Computed values

LDA run on TiPt4Ni3Si8 in Pm, monoclinic, Au_Pt center (site 2 of 4), 1 in every 8 substituted (remark: doubtful: it includes the strain energy of another functional's geometry) finished: substitution energy = 1.6 eV